Relaxed structures from a DFT study of the reaction N-H* + SiH2Me2 → N-SiHMe2* + H2 (first ligand exchange) on β-Si3N4(0001) with 6.0 NH2 and 6.0 NH per nm²

They can include metastable forms, forms that only their symmetry keeps from distorting, and reference structures, such as a clean host or a free molecule. Many lattices were held, and may come from another functional. Learned potentials proposed many of the starting structures, and made any amorphous part.

A slab (2 C, 53 H, 69 N and 46 Si atoms), relaxed in r2SCAN+rVV10 with the first 60 atoms held:
170
Lattice="13.1581 0 0 -6.5791 11.3953 0 0 0 27.5" pbc="T T F"
H 10.907 0.976 6
H 6.859 1.361 6
H 1.971 1.461 6
H 4.328 4.775 6
H 0.28 5.159 6
H 8.55 5.26 6
H -2.251 8.573 6
H 6.859 8.958 6
H 1.971 9.058 6
H 4.546 1.866 6.36
H -0.657 2.727 6.36
H 9.269 3.005 6.359
H -2.033 5.664 6.36
H 5.922 6.525 6.36
H 2.689 6.803 6.359
H 4.546 9.463 6.36
H -0.657 10.323 6.36
H -3.89 10.602 6.359
N 8.772 0 7.197
Si 10.487 0.212 7.197
Si 7.731 1.379 7.197
Si 1.52 2.207 7.197
N -0.203 2.392 7.197
N 4.609 2.426 7.197
N 8.752 2.779 7.197
N 2.193 3.798 7.197
Si 3.908 4.011 7.197
Si 1.152 5.177 7.197
Si 8.099 6.006 7.197
N -1.97 6.225 7.197
N 6.376 6.191 7.197
N 2.173 6.577 7.197
N -4.386 7.597 7.197
Si -2.672 7.809 7.197
Si 7.731 8.975 7.197
Si 1.52 9.804 7.197
N -0.203 9.989 7.197
N 4.609 10.023 7.197
N -4.406 10.375 7.197
N 4.386 0 8.649
N 10.985 1.02 8.649
N 1.97 1.372 8.649
N 6.783 1.406 8.649
Si 5.059 1.591 8.649
Si -1.152 2.42 8.649
Si 9.251 3.586 8.649
N -2.193 3.799 8.649
N 4.406 4.818 8.649
N 0.203 5.205 8.649
N 8.549 5.171 8.649
Si -1.52 5.389 8.649
Si 5.427 6.218 8.649
Si 2.672 7.384 8.649
N 4.386 7.597 8.649
N -2.173 8.617 8.649
N 1.97 8.969 8.649
N 6.782 9.003 8.649
Si 5.059 9.188 8.649
Si -1.152 10.017 8.649
Si -3.908 11.183 8.649
N 8.772 0 10.131
Si 10.493 0.201 10.101
Si 7.739 1.39 10.101
Si 1.506 2.208 10.102
N -0.219 2.392 10.094
N 4.617 2.413 10.094
N 8.76 2.792 10.094
N 2.193 3.799 10.132
Si 3.914 3.998 10.101
Si 1.159 5.189 10.101
Si 8.085 6.007 10.101
N -1.962 6.211 10.094
N 6.36 6.191 10.094
N 2.182 6.59 10.094
N -4.385 7.597 10.13
Si -2.664 7.797 10.101
Si 7.739 8.987 10.101
Si 1.506 9.804 10.1
N -0.219 9.989 10.094
N 4.618 10.01 10.094
N -4.398 10.389 10.094
N 4.387 0 11.648
N 10.991 1.004 11.555
N 1.952 1.376 11.555
N 6.795 1.419 11.554
Si 5.076 1.587 11.555
Si -1.163 2.409 11.556
Si 9.246 3.601 11.556
N -2.193 3.799 11.647
N 4.412 4.801 11.555
N 0.215 5.219 11.556
N 8.531 5.174 11.554
Si -1.505 5.386 11.556
Si 5.416 6.207 11.555
Si 2.669 7.399 11.554
N 4.387 7.598 11.647
N -2.166 8.599 11.555
N 1.953 8.971 11.553
N 6.794 9.016 11.555
Si 5.075 9.185 11.555
Si -1.161 10.005 11.556
Si -3.911 11.198 11.556
N -0.157 2.419 12.938
N 4.564 2.452 12.937
N 8.752 2.726 12.937
N 6.421 6.218 12.938
N -2.019 6.25 12.939
N 2.179 6.52 12.936
N -0.155 10.017 12.94
N 4.565 10.051 12.937
N -4.406 10.322 12.937
Si 10.477 0.228 13.018
Si 7.723 1.363 13.018
Si 1.538 2.208 13.018
Si 3.899 4.024 13.017
Si 1.146 5.16 13.017
Si 8.115 6.006 13.017
Si -2.685 7.824 13.015
Si 7.723 8.96 13.016
Si 1.542 9.806 13.014
N 8.772 0.001 13.178
N 2.194 3.798 13.179
N 8.77 7.596 13.179
H 4.145 1.819 13.619
H 9.511 2.676 13.619
H -0.496 3.097 13.622
H -2.452 5.617 13.614
H 2.946 6.46 13.609
H 6.087 6.905 13.617
H 4.137 9.419 13.616
H -3.645 10.268 13.617
H -0.481 10.72 13.607
N 10.909 1.132 14.427
N 6.721 1.284 14.421
N 2.104 1.376 14.424
N 4.338 4.93 14.422
N 0.142 5.095 14.423
N 8.682 5.173 14.421
N -2.248 8.74 14.412
N 6.72 8.887 14.423
N 2.122 8.971 14.41
H 5.319 5.144 14.547
H -0.544 5.83 14.533
H 1.843 8.007 14.528
H -1.276 8.997 14.513
H 6.047 9.632 14.549
H 1.797 0.422 14.557
H 11.888 1.336 14.572
H 6.052 2.025 14.576
H 8.375 4.219 14.554
H 10.462 0.814 15.277
H 7.193 1.01 15.272
H 2.045 1.91 15.281
H 3.915 4.605 15.281
H 0.639 4.917 15.287
H 8.625 5.707 15.279
H -2.649 8.425 15.285
H 7.22 8.69 15.28
H 2.056 9.494 15.274
H 0.028 7.952 16.157
H -1.209 10.622 16.908
H 1.185 10.679 16.899
C 0.052 8.185 17.224
Si 0.001 10.027 17.533
H 0.961 7.742 17.644
H -0.805 7.693 17.694
C 0.027 10.399 19.364
H 6.604 0.08 19.552
H 0.921 9.979 19.834
H -0.846 9.971 19.864

A slab (2 C, 53 H, 69 N and 46 Si atoms), relaxed in r2SCAN+rVV10 with the first 60 atoms held:
170
Lattice="13.1581 0 0 -6.5791 11.3953 0 0 0 27.5" pbc="T T F"
H 10.907 0.976 6
H 6.859 1.361 6
H 1.971 1.461 6
H 4.328 4.775 6
H 0.28 5.159 6
H 8.55 5.26 6
H -2.251 8.573 6
H 6.859 8.958 6
H 1.971 9.058 6
H 4.546 1.866 6.36
H -0.657 2.727 6.36
H 9.269 3.005 6.359
H -2.033 5.664 6.36
H 5.922 6.525 6.36
H 2.689 6.803 6.359
H 4.546 9.463 6.36
H -0.657 10.323 6.36
H -3.89 10.602 6.359
N 8.772 0 7.197
Si 10.487 0.212 7.197
Si 7.731 1.379 7.197
Si 1.52 2.207 7.197
N -0.203 2.392 7.197
N 4.609 2.426 7.197
N 8.752 2.779 7.197
N 2.193 3.798 7.197
Si 3.908 4.011 7.197
Si 1.152 5.177 7.197
Si 8.099 6.006 7.197
N -1.97 6.225 7.197
N 6.376 6.191 7.197
N 2.173 6.577 7.197
N -4.386 7.597 7.197
Si -2.672 7.809 7.197
Si 7.731 8.975 7.197
Si 1.52 9.804 7.197
N -0.203 9.989 7.197
N 4.609 10.023 7.197
N -4.406 10.375 7.197
N 4.386 0 8.649
N 10.985 1.02 8.649
N 1.97 1.372 8.649
N 6.783 1.406 8.649
Si 5.059 1.591 8.649
Si -1.152 2.42 8.649
Si 9.251 3.586 8.649
N -2.193 3.799 8.649
N 4.406 4.818 8.649
N 0.203 5.205 8.649
N 8.549 5.171 8.649
Si -1.52 5.389 8.649
Si 5.427 6.218 8.649
Si 2.672 7.384 8.649
N 4.386 7.597 8.649
N -2.173 8.617 8.649
N 1.97 8.969 8.649
N 6.782 9.003 8.649
Si 5.059 9.188 8.649
Si -1.152 10.017 8.649
Si -3.908 11.183 8.649
Si 10.493 0.2 10.102
Si 7.739 1.39 10.103
Si 1.506 2.208 10.101
N -0.219 2.392 10.093
N 4.618 2.414 10.094
N 8.761 2.792 10.094
N 2.193 3.799 10.132
Si 3.915 3.998 10.101
Si 1.159 5.189 10.1
Si 8.087 6.007 10.101
N -1.962 6.212 10.094
N 6.362 6.19 10.093
N 2.182 6.59 10.092
N -4.386 7.598 10.132
Si -2.664 7.798 10.103
Si 7.738 8.988 10.102
Si 1.505 9.803 10.104
N -0.219 9.989 10.093
N 4.616 10.009 10.095
N -4.4 10.39 10.093
N 2.193 11.393 10.135
N 4.384 0.003 11.64
N 10.993 0.999 11.556
N 1.951 1.375 11.554
N 6.797 1.423 11.557
Si 5.078 1.587 11.555
Si -1.163 2.408 11.554
Si 9.246 3.601 11.556
N -2.193 3.798 11.645
N 4.414 4.8 11.555
N 0.216 5.224 11.554
N 8.531 5.175 11.556
Si -1.506 5.386 11.556
Si 5.42 6.205 11.554
Si 2.671 7.398 11.55
N 4.388 7.595 11.646
N -2.166 8.601 11.556
N 1.947 8.968 11.562
N 6.793 9.02 11.557
Si 5.073 9.184 11.557
Si -1.165 10.009 11.554
Si -3.912 11.199 11.554
N -0.152 2.431 12.931
N 4.566 2.45 12.938
N 8.756 2.725 12.938
N 6.424 6.223 12.937
N -2.018 6.251 12.937
N 2.201 6.504 12.936
N -0.162 10.038 12.931
N 4.548 10.044 12.939
N -4.401 10.323 12.937
Si 10.475 0.23 13.022
Si 7.722 1.367 13.025
Si 1.539 2.207 13.017
Si 3.902 4.019 13.015
Si 1.146 5.153 13.013
Si 8.119 6.008 13.019
Si -2.678 7.826 13.022
Si 7.727 8.961 13.016
Si 1.529 9.814 13.023
N 8.771 0.003 13.192
N 2.197 3.796 13.178
N -4.384 7.599 13.181
H 4.15 1.816 13.622
H 9.514 2.676 13.62
H -0.489 3.117 13.608
H -2.437 5.619 13.621
H 2.997 6.385 13.569
H 6.087 6.907 13.615
H 4.143 9.411 13.628
H -3.638 10.268 13.614
H -0.506 10.713 13.615
H 1.893 7.912 14.184
N 10.945 1.143 14.407
N 6.72 1.296 14.426
N 2.1 1.376 14.422
N 4.334 4.936 14.415
N 0.143 5.088 14.416
N 8.677 5.175 14.425
N -2.239 8.729 14.425
N 1.994 8.908 14.415
N 6.721 8.902 14.426
H 11.927 1.371 14.486
H 8.371 4.219 14.549
H 6.063 9.664 14.537
H 1.797 0.42 14.553
H 6.054 2.037 14.585
H 5.314 5.145 14.552
H -0.53 5.831 14.552
H -1.265 8.962 14.565
H 10.573 0.805 15.284
H 7.173 0.999 15.28
H 2.04 1.907 15.281
H 3.896 4.63 15.275
H 0.63 4.861 15.272
H 8.595 5.705 15.283
H -2.669 8.419 15.286
H 7.237 8.74 15.282
Si 1.652 9.209 16.072
H 5.747 6.975 16.307
H 0.256 9.72 16.273
H 9.119 0.101 16.462
H 1.101 6.858 16.587
H 3.827 10.282 16.625
H 2.824 7.172 16.842
C 2.773 10.495 16.835
H 5.825 6.566 16.926
C 1.819 7.585 16.978
H 2.642 10.516 17.922
H 1.637 7.697 18.051

A slab (2 C, 53 H, 69 N and 46 Si atoms), relaxed in r2SCAN+rVV10 with the first 60 atoms held:
170
Lattice="13.1581 0 0 -6.5791 11.3953 0 0 0 27.5" pbc="T T F"
H 10.907 0.976 6
H 6.859 1.361 6
H 1.971 1.461 6
H 4.328 4.775 6
H 0.28 5.159 6
H 8.55 5.26 6
H -2.251 8.573 6
H 6.859 8.958 6
H 1.971 9.058 6
H 4.546 1.866 6.36
H -0.657 2.727 6.36
H 9.269 3.005 6.359
H -2.033 5.664 6.36
H 5.922 6.525 6.36
H 2.689 6.803 6.359
H 4.546 9.463 6.36
H -0.657 10.323 6.36
H -3.89 10.602 6.359
N 8.772 0 7.197
Si 10.487 0.212 7.197
Si 7.731 1.379 7.197
Si 1.52 2.207 7.197
N -0.203 2.392 7.197
N 4.609 2.426 7.197
N 8.752 2.779 7.197
N 2.193 3.798 7.197
Si 3.908 4.011 7.197
Si 1.152 5.177 7.197
Si 8.099 6.006 7.197
N -1.97 6.225 7.197
N 6.376 6.191 7.197
N 2.173 6.577 7.197
N -4.386 7.597 7.197
Si -2.672 7.809 7.197
Si 7.731 8.975 7.197
Si 1.52 9.804 7.197
N -0.203 9.989 7.197
N 4.609 10.023 7.197
N -4.406 10.375 7.197
N 4.386 0 8.649
N 10.985 1.02 8.649
N 1.97 1.372 8.649
N 6.783 1.406 8.649
Si 5.059 1.591 8.649
Si -1.152 2.42 8.649
Si 9.251 3.586 8.649
N -2.193 3.799 8.649
N 4.406 4.818 8.649
N 0.203 5.205 8.649
N 8.549 5.171 8.649
Si -1.52 5.389 8.649
Si 5.427 6.218 8.649
Si 2.672 7.384 8.649
N 4.386 7.597 8.649
N -2.173 8.617 8.649
N 1.97 8.969 8.649
N 6.782 9.003 8.649
Si 5.059 9.188 8.649
Si -1.152 10.017 8.649
Si -3.908 11.183 8.649
N 8.772 0 10.133
Si 10.494 0.2 10.102
Si 7.738 1.39 10.101
Si 1.505 2.207 10.101
N -0.219 2.391 10.095
N 4.617 2.413 10.094
N 8.76 2.792 10.094
N 2.193 3.798 10.132
Si 3.914 3.998 10.101
Si 1.159 5.188 10.102
Si 8.085 6.006 10.102
N -1.961 6.211 10.094
N 6.361 6.19 10.094
N 2.181 6.59 10.093
N -4.386 7.597 10.132
Si -2.664 7.797 10.101
Si 7.739 8.987 10.101
Si 1.506 9.805 10.101
N -0.219 9.989 10.094
N 4.618 10.01 10.094
N -4.399 10.39 10.094
N 4.385 0 11.645
N 10.992 1.001 11.557
N 1.951 1.376 11.556
N 6.795 1.42 11.556
Si 5.075 1.587 11.555
Si -1.163 2.408 11.557
Si 9.247 3.601 11.556
N -2.193 3.798 11.647
N 4.412 4.8 11.554
N 0.216 5.219 11.556
N 8.531 5.173 11.555
Si -1.504 5.385 11.556
Si 5.417 6.206 11.555
Si 2.668 7.399 11.554
N 4.386 7.596 11.646
N -2.166 8.599 11.555
N 1.951 8.972 11.555
N 6.795 9.018 11.554
Si 5.076 9.183 11.554
Si -1.165 10.006 11.554
Si -3.913 11.199 11.555
N -0.157 2.422 12.939
N 4.561 2.45 12.937
N 8.757 2.723 12.937
N -2.017 6.25 12.938
N 6.422 6.22 12.936
N 2.179 6.521 12.936
N -0.16 10.022 12.936
N 4.557 10.045 12.936
N -4.404 10.322 12.937
Si 10.476 0.225 13.02
Si 7.724 1.363 13.018
Si 1.537 2.209 13.018
Si 3.899 4.023 13.016
Si 1.146 5.16 13.018
Si 8.116 6.007 13.018
Si -2.682 7.823 13.017
Si 7.725 8.959 13.016
Si 1.534 9.809 13.013
N 8.772 -0.001 13.182
N 2.195 3.798 13.18
N -4.386 7.596 13.179
H 4.136 1.817 13.616
H 9.515 2.674 13.619
H -0.494 3.104 13.62
H -2.442 5.617 13.619
H 2.949 6.46 13.606
H 6.084 6.901 13.618
H 4.136 9.408 13.612
H -3.645 10.272 13.618
H -0.495 10.708 13.614
N 10.919 1.123 14.428
N 6.721 1.293 14.424
N 2.102 1.377 14.423
N 4.34 4.93 14.419
N 0.146 5.095 14.426
N 8.677 5.174 14.425
N -2.242 8.727 14.422
N 6.718 8.889 14.417
N 2.08 8.963 14.422
H 5.32 5.144 14.549
H -0.53 5.837 14.549
H 1.75 8.01 14.514
H -1.262 8.942 14.549
H 1.794 0.422 14.553
H 11.9 1.336 14.551
H 6.048 2.037 14.55
H 8.368 4.219 14.551
H 6.064 9.646 14.559
H 10.504 0.784 15.286
H 7.22 1.093 15.281
H 2.034 1.91 15.28
H 3.917 4.604 15.279
H 0.645 4.902 15.285
H 8.594 5.705 15.283
H -2.666 8.4 15.281
H 7.192 8.638 15.275
H 1.943 9.479 15.282
H 4.249 9.398 16.012
H 2.724 6.637 16.1
H 5.642 6.777 16.759
C 4.521 9.283 17.065
C 2.919 6.651 17.176
H 5.489 9.765 17.228
H 2.903 5.619 17.54
Si 4.564 7.47 17.517
H 2.102 7.188 17.668
H 3.778 9.811 17.671
H 4.893 7.331 18.963

A slab (2 C, 53 H, 69 N and 46 Si atoms), relaxed in r2SCAN+rVV10 with the first 60 atoms held:
170
Lattice="13.1581 0 0 -6.5791 11.3953 0 0 0 27.5" pbc="T T F"
H 10.907 0.976 6
H 6.859 1.361 6
H 1.971 1.461 6
H 4.328 4.775 6
H 0.28 5.159 6
H 8.55 5.26 6
H -2.251 8.573 6
H 6.859 8.958 6
H 1.971 9.058 6
H 4.546 1.866 6.36
H -0.657 2.727 6.36
H 9.269 3.005 6.359
H -2.033 5.664 6.36
H 5.922 6.525 6.36
H 2.689 6.803 6.359
H 4.546 9.463 6.36
H -0.657 10.323 6.36
H -3.89 10.602 6.359
N 8.772 0 7.197
Si 10.487 0.212 7.197
Si 7.731 1.379 7.197
Si 1.52 2.207 7.197
N -0.203 2.392 7.197
N 4.609 2.426 7.197
N 8.752 2.779 7.197
N 2.193 3.798 7.197
Si 3.908 4.011 7.197
Si 1.152 5.177 7.197
Si 8.099 6.006 7.197
N -1.97 6.225 7.197
N 6.376 6.191 7.197
N 2.173 6.577 7.197
N -4.386 7.597 7.197
Si -2.672 7.809 7.197
Si 7.731 8.975 7.197
Si 1.52 9.804 7.197
N -0.203 9.989 7.197
N 4.609 10.023 7.197
N -4.406 10.375 7.197
N 4.386 0 8.649
N 10.985 1.02 8.649
N 1.97 1.372 8.649
N 6.783 1.406 8.649
Si 5.059 1.591 8.649
Si -1.152 2.42 8.649
Si 9.251 3.586 8.649
N -2.193 3.799 8.649
N 4.406 4.818 8.649
N 0.203 5.205 8.649
N 8.549 5.171 8.649
Si -1.52 5.389 8.649
Si 5.427 6.218 8.649
Si 2.672 7.384 8.649
N 4.386 7.597 8.649
N -2.173 8.617 8.649
N 1.97 8.969 8.649
N 6.782 9.003 8.649
Si 5.059 9.188 8.649
Si -1.152 10.017 8.649
Si -3.908 11.183 8.649
N 8.773 -0.001 10.131
Si 10.494 0.199 10.102
Si 7.74 1.391 10.1
Si 1.504 2.208 10.101
N -0.22 2.392 10.095
N 4.618 2.415 10.09
N 8.761 2.793 10.095
N 2.193 3.799 10.132
Si 3.914 3.999 10.101
Si 1.159 5.19 10.102
Si 8.084 6.006 10.102
N -1.961 6.21 10.094
N 6.359 6.19 10.097
N 2.182 6.591 10.097
N -4.387 7.597 10.132
Si -2.665 7.795 10.101
Si 7.737 8.987 10.102
Si 1.507 9.804 10.101
N -0.217 9.987 10.09
N 4.619 10.009 10.096
N -4.401 10.389 10.091
Si 5.077 1.581 11.544
Si -1.166 10.005 11.546
Si -3.908 11.202 11.546
N 10.992 0.999 11.558
N 1.948 1.375 11.554
N 6.796 1.423 11.552
Si -1.165 2.407 11.557
Si 9.245 3.604 11.557
N -2.193 3.799 11.646
N 4.414 4.797 11.559
N 0.218 5.22 11.558
N 8.527 5.176 11.559
Si -1.502 5.385 11.556
Si 5.416 6.206 11.56
Si 2.667 7.401 11.56
N 4.386 7.597 11.649
N -2.165 8.596 11.553
N 1.948 8.973 11.559
N 6.797 9.022 11.561
Si 5.076 9.184 11.559
N -2.192 11.394 11.625
N -0.16 2.421 12.938
N 4.549 2.43 12.924
N 8.756 2.726 12.938
N -2.018 6.248 12.938
N 6.42 6.227 12.945
N 2.181 6.521 12.943
N -0.168 10.032 12.927
N 4.556 10.043 12.942
N -4.381 10.324 12.927
Si 10.473 0.224 13.021
Si 7.722 1.366 13.016
Si 1.533 2.205 13.017
Si 3.897 4.004 13.011
Si 1.148 5.159 13.022
Si 8.116 6.013 13.022
Si -2.678 7.823 13.017
Si 7.738 8.972 13.016
Si 1.523 9.814 13.015
N 8.768 0.003 13.179
N 2.192 3.794 13.182
N -4.383 7.601 13.183
H 4.129 1.795 13.604
H 9.516 2.672 13.618
H -0.496 3.105 13.619
H -2.444 5.615 13.617
H 2.928 6.493 13.638
H 6.075 6.897 13.634
H 4.15 9.41 13.632
H -3.621 10.276 13.607
H -0.508 10.712 13.608
N 10.914 1.126 14.427
N 6.717 1.3 14.421
N 2.094 1.372 14.424
N 4.377 4.849 14.438
N 0.143 5.092 14.425
N 8.68 5.175 14.424
N -2.232 8.725 14.423
N 2.037 8.987 14.435
N 6.764 8.957 14.441
H 1.788 0.415 14.547
H 11.896 1.337 14.55
H 6.043 2.044 14.542
H 8.378 4.217 14.545
H 5.366 5.058 14.513
H -0.534 5.834 14.545
H -1.25 8.939 14.543
H 6.082 9.701 14.527
H 1.724 8.033 14.559
H 4.373 7.577 14.937
H 10.502 0.782 15.285
H 7.213 1.104 15.28
H 2.008 1.902 15.282
H 4.031 4.418 15.287
H 0.635 4.896 15.287
H 8.611 5.698 15.286
H -2.646 8.388 15.283
H 7.303 8.864 15.293
H 1.96 9.524 15.289
Si 4.422 7.554 16.405
H 6.811 6.883 16.497
H 2.661 5.835 16.669
H 5.768 5.504 16.845
H 1.972 7.443 16.895
H 4.552 8.963 16.884
C 5.9 6.576 17.018
C 2.845 6.821 17.107
H 6.055 6.722 18.091
H 2.912 6.7 18.193

A slab (2 C, 53 H, 69 N and 46 Si atoms), relaxed in r2SCAN+rVV10 with the first 60 atoms held:
170
Lattice="13.1581 0 0 -6.5791 11.3953 0 0 0 27.5" pbc="T T F"
H 10.907 0.976 6
H 6.859 1.361 6
H 1.971 1.461 6
H 4.328 4.775 6
H 0.28 5.159 6
H 8.55 5.26 6
H -2.251 8.573 6
H 6.859 8.958 6
H 1.971 9.058 6
H 4.546 1.866 6.36
H -0.657 2.727 6.36
H 9.269 3.005 6.359
H -2.033 5.664 6.36
H 5.922 6.525 6.36
H 2.689 6.803 6.359
H 4.546 9.463 6.36
H -0.657 10.323 6.36
H -3.89 10.602 6.359
N 8.772 0 7.197
Si 10.487 0.212 7.197
Si 7.731 1.379 7.197
Si 1.52 2.207 7.197
N -0.203 2.392 7.197
N 4.609 2.426 7.197
N 8.752 2.779 7.197
N 2.193 3.798 7.197
Si 3.908 4.011 7.197
Si 1.152 5.177 7.197
Si 8.099 6.006 7.197
N -1.97 6.225 7.197
N 6.376 6.191 7.197
N 2.173 6.577 7.197
N -4.386 7.597 7.197
Si -2.672 7.809 7.197
Si 7.731 8.975 7.197
Si 1.52 9.804 7.197
N -0.203 9.989 7.197
N 4.609 10.023 7.197
N -4.406 10.375 7.197
N 4.386 0 8.649
N 10.985 1.02 8.649
N 1.97 1.372 8.649
N 6.783 1.406 8.649
Si 5.059 1.591 8.649
Si -1.152 2.42 8.649
Si 9.251 3.586 8.649
N -2.193 3.799 8.649
N 4.406 4.818 8.649
N 0.203 5.205 8.649
N 8.549 5.171 8.649
Si -1.52 5.389 8.649
Si 5.427 6.218 8.649
Si 2.672 7.384 8.649
N 4.386 7.597 8.649
N -2.173 8.617 8.649
N 1.97 8.969 8.649
N 6.782 9.003 8.649
Si 5.059 9.188 8.649
Si -1.152 10.017 8.649
Si -3.908 11.183 8.649
N 8.772 0 10.131
Si 10.493 0.2 10.101
Si 7.739 1.39 10.101
Si 1.506 2.208 10.101
N -0.219 2.392 10.094
N 4.617 2.413 10.094
N 8.76 2.792 10.094
N 2.193 3.798 10.131
Si 3.914 3.998 10.101
Si 1.159 5.189 10.101
Si 8.085 6.006 10.101
N -1.962 6.212 10.094
N 6.36 6.19 10.094
N 2.181 6.59 10.094
N -4.386 7.597 10.131
Si -2.665 7.797 10.101
Si 7.738 8.987 10.101
Si 1.506 9.805 10.101
N -0.219 9.989 10.094
N 4.618 10.01 10.094
N -4.399 10.389 10.094
N 4.386 -0.001 11.647
N 10.991 1.003 11.555
N 1.952 1.375 11.555
N 6.795 1.42 11.555
Si 5.075 1.586 11.555
Si -1.163 2.409 11.555
Si 9.246 3.601 11.556
N -2.193 3.799 11.647
N 4.412 4.801 11.554
N 0.216 5.218 11.555
N 8.531 5.174 11.555
Si -1.504 5.386 11.555
Si 5.417 6.207 11.556
Si 2.667 7.401 11.555
N 4.386 7.597 11.649
N -2.167 8.599 11.555
N 1.952 8.973 11.554
N 6.795 9.017 11.556
Si 5.075 9.185 11.556
Si -1.163 10.005 11.555
Si -3.912 11.198 11.556
N -0.157 2.423 12.936
N 4.56 2.45 12.937
N 8.755 2.723 12.938
N 6.423 6.219 12.938
N -2.016 6.251 12.937
N 2.173 6.524 12.937
N -0.157 10.016 12.936
N 4.562 10.05 12.938
N -4.404 10.321 12.938
Si 10.477 0.228 13.018
Si 7.724 1.362 13.017
Si 1.537 2.21 13.016
Si 3.897 4.023 13.014
Si 1.144 5.161 13.017
Si 8.117 6.007 13.018
Si -2.681 7.823 13.017
Si 7.724 8.959 13.018
Si 1.537 9.807 13.015
N 8.773 0 13.179
N 2.194 3.799 13.181
N -4.386 7.597 13.181
H 4.136 1.817 13.616
H 9.516 2.67 13.617
H -0.495 3.106 13.616
H -2.44 5.617 13.617
H 2.932 6.477 13.618
H 6.086 6.901 13.619
H 4.142 9.418 13.621
H -3.642 10.27 13.617
H -0.494 10.697 13.618
N 10.917 1.137 14.422
N 6.721 1.29 14.422
N 2.101 1.377 14.422
N 4.345 4.926 14.42
N 0.143 5.09 14.423
N 8.681 5.173 14.422
N -2.241 8.726 14.424
N 6.717 8.891 14.423
N 2.099 8.972 14.418
H 1.793 0.421 14.545
H 11.901 1.341 14.537
H 6.048 2.034 14.549
H 8.378 4.217 14.549
H 5.33 5.119 14.548
H 6.051 9.645 14.541
H -0.528 5.833 14.56
H 1.783 8.022 14.561
H -1.26 8.932 14.557
H 10.52 0.773 15.279
H 7.218 1.086 15.28
H 2.021 1.906 15.28
H 3.915 4.607 15.279
H 0.632 4.862 15.279
H 8.616 5.703 15.281
H -2.675 8.406 15.28
H 7.213 8.708 15.287
H 2.079 9.512 15.273
H 4.215 7.109 15.952
H 4.437 10.082 16.445
C 3.886 7.421 16.948
H 2.797 7.519 16.919
Si 4.682 9.024 17.466
H 6.158 8.85 17.572
H 4.132 6.624 17.657
C 4.022 9.606 19.116
H 2.946 9.795 19.064
H 4.508 10.53 19.439
H 4.188 8.852 19.891
